DFT results

The (121) surface of DyScS3 (space group Pnma) was studied in r2SCAN meta-GGA (remark: 4f levels left out), where its E<sub>vac</sub> − E<sub>VBM</sub> equals 6.18 eV.
the tetragonal ThPtSi(1 0 3) surface (space group I4<sub>1</sub>md) was studied in r2SCAN+rVV10, where its γ<sub>surf</sub> equals 1.87 J m⁻².
Ca2BeH6 (space group Fm-3m) was studied in HSE06 hybrid DFT, where its calculated min. direct gap equals 2.12 eV.
the monoclinic cesium metaborate(1 0 0) surface (space group C2) was studied in r2SCAN+rVV10, where its γ<sub>surf</sub> equals 0.03 J m⁻².